Calculated properties

formula & space group & method & result \\
\hline
rock salt PbPo & - & HSE06 with spin-orbit coupling & calculated electronic band gap 0.00 eV \\
BaIn₄Se₇ & No. 31 & r2SCAN+rVV10 & density 5.36 g/cm3; energy relative to competing phases 34 meV/atom; cohesive energy (E_coh) 3.62 eV per atom \\